TlNiO3 (thallium nickelate) in Pnma, no. 62, (001) surface, 5.2 Å slab by DFT (PBEsol) → work function 5.7 eV
Ti2Zr2MoC5 in R3m, neutral C vacancy (site 3 of 5), 40-atom cell by SG4 → density of states within about 0.4 eV of the Fermi level 0.293 states/eV per atom
Sc3GaO in P63/mmc, no. 194, gallium-site indium (In_Ga), 1/6 substitution by DFT-LDA (remark: doubtful: it includes the strain energy of another functional's geometry) → substitution energy 0.1 eV
VMoPt12Pd2 in I4/mmm, no. 139 by rev-vdW-DF2 → calculated band gap 0.0 eV
Ag6Mo2O7F3Cl in P3m1, no. 156, oxygen-site nitrogen (N_O) (site 2 of 3), 1/14 substitution by HSE06 hybrid DFT (remark: doubtful: it includes the strain energy of another functional's geometry) → substitution energy 4.9 eV
Fe2CoGe in F-43m, Sc substituting for Co, 1 in 8 by DFT (PBEsol) → density of states within about 0.4 eV of the Fermi level 0.631 states/eV per atom, spin polarisation near the Fermi level -10.68 %, net spin moment of the cell 39.64 μB, largest spin moment on one atom 2.670 μB
Ba3Y4O9 in R3 by DFT (PBEsol) → volume 17 Å³/atom
NbFeNi2 in I4/mmm, (100) surface, 3.6 Å film by DFT (PBEsol) → mean distance to the nearest neighbour 2.373 Å, distance between the film's outermost nuclei 1.988 Å, shortest distance between two atoms 2.366 Å